First-principles data

- strontium chloride (SrCl₂) [Pnnm, No. 58], (010) face, 13.3 Å film: PBEsol specific surface energy 0.26 J/m²
- palladium nickel silicide (PdNiSi₂) [Pmc2₁, No. 26], (010) face, 5.8 Å film: PET-OMat-S (machine-learned potential) specific surface energy 1.54 J/m²
- zircon-type VLuO₄ [I4₁/amd, No. 141], (110) face, 5.0 Å film: r2SCAN specific surface energy 0.93 J/m²
- strontium aluminum germanide (SrAlGe) [P6̄m2, No. 187], (112̄0) face, 10.7 Å film: r2SCAN+SOC specific surface energy 0.86 J/m²
- CuPt-ordered GaP₀.₅As₀.₅, (112̄0) face, 5.9 Å film: PBE+D3(BJ) specific surface energy 0.93 J/m²
- arsenopyrite (FeAsS), (010) face, 11.2 Å film: PBEsol (remark: doubtful) specific surface energy 1.49 J/m²
- Ta2O5 [Cmmm], (010) surface, 6.5 Å film: MACE-MPA-0 (machine-learned potential) specific surface energy 0.70 J/m²
- strontium boride (SrB₆) [Pm3̄m, No. 221], (311) face, 3.8 Å film: r2SCAN specific surface energy 2.17 J/m²